InGa5Te5Se, ultrathin sheet by RPBE (remark: doubtful) -> VBM depth below vacuum 5.20 eV
BiSbS3, ultrathin sheet, -0.8% biaxial strain in its plane by DFT-r2SCAN (remark: doubtful) -> VBM depth below vacuum 6.36 eV
GeBi2Te4, sheet, +0.8% biaxial strain in its plane by DFT-PBEsol (remark: doubtful) -> VBM depth below vacuum 5.28 eV
BiSbTe3, sheet by DFT (LDA) -> VBM depth below vacuum 5.29 eV